CaAu2F8 in Pnnm by hybrid DFT (HSE06) => calculated band gap 4.73 eV